- ZrRhP (F4̄3m, #216): r2SCAN density 7.06 g/cm³, energy above competing phases 212 meV/atom, cohesive energy 6.02 eV/atom
- BaTaNbO₆ (Pc, #7): r2SCAN electronic permittivity by r2SCAN 4.68
- KCO₂F (P1, #1): r2SCAN shear modulus 6.3 GPa, Young's modulus 16.3 GPa
- BaNb₂O₆ (Pbcn, #60): r2SCAN+rVV10 energy of formation -3.13 eV per atom
- Ti₂ZnN (P6₃/mmc, #194): linear response in PBEsol electron-phonon coupling λ 0.41
- Na2Hf2CBi2 (I4/mmm): HSE06 with spin-orbit coupling band gap by HSE06 with spin-orbit coupling 0.00 eV
- CaBe2Si2 (C2/m), no spin: r2SCAN+rVV10 density 2.54 g/cm³, cohesive energy 4.20 eV/atom, states at Fermi level 0.108 per eV per atom
- ZnSnSe2 (R3m): r2SCAN+rVV10 (remark: without LO-TO splitting) top optical phonon 212 cm⁻¹
- ZrBr₂ (R3m, #160): rev-vdW-DF2 volume 24.7 Å³ per atom
- Tl₈B₂Se₆BrCl (Amm2, #38): r2SCAN density 6.65 g/cm³, energy above competing phases 12 meV/atom, cohesive energy 3.14 eV/atom
- Ba₄OI₃Cl₃ (P6₃mc, #186): r2SCAN electronic permittivity 3.49
- K₂CaAs₂ (Immm, #71): r2SCAN+rVV10 density 2.94 g/cm³, energy above competing phases 162 meV/atom, cohesive energy 2.73 eV/atom
- Sr₂PI (R3̄m, #166): HSE06 with spin-orbit coupling computed band gap 2.23 eV
- LiBH₄ (I4̄, #82): rev-vdW-DF2 volume 8.4 Å³ per atom
- KCu2Se2 (I4/mmm): r2SCAN+rVV10 density 5.15 g/cm³, energy above competing phases -42 meV/atom, cohesive energy 3.56 eV/atom, states at Fermi level 0.50 per eV per atom
- Ru₂GaAl₂ (I4/mmm, #139): phonons alone in PBEsol, at 300 K mean free path of electrons at 300 K 17.0 nm